Computed values

O vacancy decorated with 2 F atoms near the amorphous HfO2/amorphous SiO2 interface, in the amorphous HfO2, 2.0 Å away from interface 1 / r²SCAN (remark: one site in one model; the glass itself may hold the carrier; involves a charge at which the stack's own anions bond to each other; the same calculation in HSE06 missed its lab check) / transition level above valence band of amorphous HfO2 (+2/0): 0.28 eV
oxygen interstitial close to the amorphous HfO2/amorphous Al2O3 interface, d = 5.8 Å from interface 1 into a-HfO2, first shell: 3 Hf / 1 O (charge +2), 4 Hf (charge -2) / HSE (remark: one site in one model; this method missed its lab check) / transition level above valence band of amorphous HfO2 (+2/0): 1.08 eV / transition level below conduction band of amorphous HfO2 (+2/0): 4.47 eV / transition level above valence band of amorphous Al2O3 (+2/0): 1.26 eV / transition level below conduction band of amorphous Al2O3 (+2/0): 4.18 eV